{"formula": "Au2CuZn4", "sg": "#166", "case": "neutral Cu vacancy (VCu), 28-atom supercell", "xc": "DFT-r2SCAN", "average outward movement of the atoms coordinating the defect site [Å]": -0.023, "largest displacement magnitude among host-lattice atoms [Å]": 0.065}
{"formula": "(110) LaAgZn2 surface", "sg": "#225", "case": "film thickness 7.2 Å", "xc": "DFT-PBEsol", "work function φ [eV]": 3.3}
{"formula": "(10-10) NiWP2 surface", "sg": "#194", "case": "film thickness 14.4 Å", "xc": "HSEsol", "remark": "doubtful: it includes the strain energy of another functional's geometry", "surface energy σ [J/m²]": 2.2}
{"formula": "SrI4", "sg": "#2", "case": "neutral I self-interstitial (I(i)), 30-atom supercell", "xc": "sX-LDA", "theoretical largest Eg near the Fermi energy [eV]": 0.936, "theoretical occupied-unoccupied gap [eV]": 0.936, "net spin magnetic moment per cell [μ_B]": 1, "highest spin magnetic moment among all atomic sites [μ_B]": 0.410}
{"formula": "In3Al2AsSb4", "sg": "#5", "case": "neutral Sb vacancy (VSb) (next to 2 Al and 2 In), 30-atom supercell, referenced to the pure elements", "xc": "DFT-PBEsol", "defect formation enthalpy ΔHf [eV]": 2.7}
{"formula": "TiFeCo4", "sg": "#216", "case": "Cu at the Co position (CuCo), 1-in-16 replacement", "xc": "PBEsol+DMFT", "max. long-lived d moment (PM state) [μ_B]": 2.501, "largest instantaneous d-shell moment m_inst [μ_B]": 2.738}
{"formula": "SrReO3", "sg": "C2/m", "xc": "DFT-r2SCAN", "formation enthalpy [eV atom⁻¹]": -2.4}
{"formula": "Zn3Al", "sg": "#123", "xc": "DFT-r2SCAN", "average DOS within approximately ±0.4 eV of the Fermi level [states/eV per atom]": 0.294}